{"formula": "LaRhNP", "sg": "P4/nmm", "xc": "HSE06", "remark": "doubtful: it includes the strain energy of another functional's geometry", "E_f [eV per atom]": -1.44}
{"formula": "α-silicon nitride", "expt.": "formation enthalpy -828.9 kJ/mol (α)", "xc": "SCAN", "remark": "doubtful: it includes the strain energy of another functional's geometry", "E_f [eV per atom]": -1.34}
{"formula": "CoSn4", "sg": "Ccce", "xc": "N12", "E_f [eV per atom]": -0.23}
{"formula": "MgSc2Fe", "sg": "P4/mmm", "xc": "LDA", "remark": "doubtful: it includes the strain energy of another functional's geometry", "E_f [eV per atom]": -0.19}
{"formula": "Co2ZnSi", "sg": "P4/mmm", "xc": "r2SCAN", "E_f [eV per atom]": -0.27}
{"formula": "Ru3Co5", "sg": "Pmm2", "xc": "MACE-MPA-0 (machine-learned potential)", "E_f [eV per atom]": 0.12}
{"formula": "La4PtCu3", "sg": "Pmm2", "xc": "vdW-DF2", "E_f [eV per atom]": -0.60}
{"formula": "Y5LuRu4Ni2", "sg": "I4/mmm", "xc": "r2SCAN", "E_f [eV per atom]": -0.38}